When the etch step (*O)3SiF + H(g) → (*O)2SiHF + *O• (H• breaking the Si-O back bond, from the Si side) on amorphous SiO2 with 4.1 F per nm² (at a site where one Si atom starts bonded to F at 1.56, O at 1.61, O at 1.62, O at 1.63 Å, 1.45 nm² cell) is calculated with rev-vdW-DF2//r²SCAN+rVV10 (remark: r2SCAN+rVV10 missed its lab check on barriers; one patch of a glass that a learned potential made; one site of one small amorphous model; semilocal DFT tends to lower or remove radicals' barriers; the surface is metastable, as it has a lower form), the activation energy E$_{a}$, referenced to the adsorbed state is 1.93 eV, the transition-state energy relative to the separated reactants is 1.85 eV, the backward reaction barrier is 1.03 eV and the overall barrier height, max(E$_{j}$ − E$_{i}$) for state j after state i is 1.93 eV. We ran HSE06 at r²SCAN's lattice on Ga on Zr's site next to N on O's site in monoclinic ZrO2 in P21/c (charge +3, at a 3-fold site of O, C1 symmetry, local vibrational mode: the highest of 2, mainly a stretch of O-N) (remark: its lab check passed, but had no case like this) and found that its harmonic vibrational frequency is 1330 cm^-1. We ran HSE06 on r²SCAN+rVV10 geometries on layered hexagonal (held flat) AlN with B on 8.33% of the cation sites and La on 8.33% of the cation sites (stress-free, one quasi-random Al40B4La4N48 cell) (remark: this method missed its lab check) and found that its computed band gap (counting any defect levels) is 3.26 eV. We ran PBEsol on HSE06 geometries on Mg on Ti's site next to interstitial H in tetragonal SrTiO3 in I4/mcm (charge 0, spin 1/2, about C1 symmetry, nucleus: Mg with 6 O at 1.96 to 2.09 Å and 1 H at 2.00 Å, part of the defect, 2.05 Å from the atom with the most spin) (remark: this charge is never the stable one; some of the distortion may be the host's own) and found that its ²⁵Mg quadrupolar coupling constant C$_{Q}$ is -0.67 MHz and its site spin magnetisation (Voronoi-cell integration) is -0.003 electrons. We ran transition-state theory on r²SCAN+rVV10 on the ligand transfer Cl* + CF3COOH → CF3COO* + HCl, which hands CF3COO to a top Mg atom (originally bonded to 5 Cl) on (10$\bar{1}$4) surface of MgCl$_{2}$ (1.56 nm² cell) (remark: this method missed its lab check on barriers; a lower path may exist; the products lie above the transition state) and found that its log10(rate/s⁻¹) per free site, from the gas at 1 Torr and 250 °C is 4.1, its log10(rate/s⁻¹) per free site, from the gas at 1 Torr and 350 °C is 3.4, its log10 of the unimolecular rate constant in s⁻¹ at 150 °C, adsorbed state to transition state is 6.1, its log10 of the unimolecular rate constant in s⁻¹ at 250 °C, adsorbed state to transition state is 7.3 and its log10 of the unimolecular rate constant in s⁻¹ at 350 °C, adsorbed state to transition state is 8.1. When a vacancy of B next to interstitial H in BN in F-43m (charge +1, spin 3/2, about C3v symmetry, nucleus: N with 4 B at 1.57 Å, 2.41 Å from the atom with the most spin, mean of 3 alike) is calculated with DFT-HSE06 (remark: a state with opposed spins is lower; not HSE06's ground state), the p-projected spin magnetization within the atom's PAW sphere is 0.048 electrons. When an O atom (bonded to 4 Zn; 2.97 Å from the defect) at an O vacancy with one H 2.2 Å away (charge -1; as H on metal; the missing O was bonded to 1 In and 3 Zn; the metals nearest to the vacant site are Zn at 1.6 Å, In at 1.9 Å, Zn at 2.1 Å, Zn at 2.2 Å and Zn at 3.2 Å) in amorphous indium zinc oxide with an atomic In:Zn ratio of 1:3 is calculated with DFT-r2SCAN (remark: not checked against measurements; a learned potential made the glass; the structure isn't a minimum in HSE06; it may ionize in a larger cell; metals trap two of the electrons, and in HSE06 such forms are almost never as stable as charge +1; without the cell's charged background, about 0.2 eV higher per unit of positive charge; with the core hole its sign may differ), the initial-state contribution to the O 1s binding energy shift from the average over O atoms in the defect-free film is -0.14 eV and the initial-state O 1s core-level binding energy shift relative to the same atom in the defect-free structure is -0.11 eV. We ran HISS on a regular Si-Si bond with added Cl near the interface of Si4O5N2 on Si(001) (1.0 Å into the Si from interface 1) (remark: one site in one model; the passivant doesn't stay bonded at the defect; the same calculation in HSE06 missed its lab check) and found that its thermodynamic transition level ε(+1/-1) relative to the Si valence band maximum is 0.84 eV.